DFT results

monoclinic ZrO<sub>2</sub>, C–Cl defect pair (C<sub>O</sub>–Cl<sub>O</sub>), charge 0, spin 1/2, on the O site with 4 Zr at a mean 2.21 Å and the O site with 3 Zr at a mean 2.09 Å, about C1 symmetry, nucleus: Zr with 6 O at 2.03 to 2.22 Å and 1 Cl at 2.44 Å, 4.71 Å from the atom with the most spin | r²SCAN on HSE06 geometries (remark: this charge is never the stable one; the isotropic part is numerically unsure by about 3 MHz; the isotropic part lacks core polarization; in a test radical the isotropic part was over 25% off the all-electron value) | isotropic ⁹¹Zr hyperfine coupling a: -12.9 MHz